When YScCTe (space group P6_3mc) is calculated with HSE06, the formation energy per atom is -1.04 eV per atom.

When Ga2TeSe (space group P4mm) is calculated with HSE06, the formation energy per atom is -0.30 eV per atom.

When CaMg2Te3 (space group Immm) is calculated with MACE-MPA-0 (machine-learned potential), the formation energy per atom is -1.09 eV per atom.

We ran mBEEF on Lu2SbTe (space group R3m) (remark: doubtful: the cell isn't fully relaxed) and found that its formation energy per atom is -1.11 eV per atom.

When MgZnGeSe4 (space group I-4) is calculated with r²SCAN, the formation energy per atom is -0.78 eV per atom.

We ran PBEsol on SrMgYWO6 (space group Cm) and found that its formation energy per atom is -2.73 eV per atom.

When NaLi2Ag3C6 (space group R32) is calculated with HSE06, the formation energy per atom is 0.36 eV per atom.

When CaPdAs2O6 (space group R3) is calculated with r²SCAN, the formation energy per atom is -1.33 eV per atom.

We ran HSE06 on Ti2Cu2InGa (space group P-6m2) (remark: doubtful: it includes the strain energy of another functional's geometry) and found that its formation energy per atom is -0.21 eV per atom.

When TiZrSn2P2 (space group P4mm) is calculated with r2SCAN+D3(BJ)-ATM, the formation energy per atom is -0.45 eV per atom.

We ran SCAN on CsSrP (space group P4/nmm) and found that its formation energy per atom is -0.91 eV per atom.

We ran SevenNet-0 (machine-learned potential) on Ga2Al3PBi4 (space group R3m) and found that its formation energy per atom is -0.02 eV per atom.

We ran HSE06 on CdPbSb2 (space group I-42d) (remark: doubtful: it includes the strain energy of another functional's geometry) and found that its formation energy per atom is 0.01 eV per atom.

We ran LAK on W8AlB3 (space group P422) (remark: doubtful: it includes the strain energy of another functional's geometry) and found that its formation energy per atom is -0.07 eV per atom.

We ran SOGGA11 on Sr2Ag2AsPO8 (space group Amm2) (remark: doubtful: it includes the strain energy of another functional's geometry) and found that its formation energy per atom is -1.58 eV per atom.

We ran HSE06 on SrCoO2 (space group P3_121) and found that its formation energy per atom is -2.13 eV per atom.